Computed values

Crystal & Case & Method & Remark & Isotropic ¹⁷O hyperfine coupling [MHz] & Principal ¹⁷O hyperfine value (smallest in size) [MHz] & Principal ¹⁷O hyperfine value (middle in size) [MHz] & Principal ¹⁷O hyperfine value (largest in size) [MHz] \\
\hline
low-density non-crystalline InGaZnO$_4$ (mass density 4.75 g/cm³) & O atom (neighbours Ga at 1.91 Å (which has 4 O), Zn at 2.02 Å (4 O), In at 2.18 Å (4 O), In at 2.21 Å (5 O); 3.13 Å from the defect) at an O vacancy holding one H (charge 0; as H on metal; the missing O was bonded to 1 In, 1 Ga and 1 Zn; nearest metals In at 1.7 Å, Zn at 2.2 Å, Zn at 3.2 Å, In at 3.4 Å and Ga at 3.4 Å) & LAK on r2SCAN geometries & not checked against measurements; a learned potential made the glass; this form is never the stable one in HSE06 & -65.3 & -54.5 & -54.9 & -86.6 \\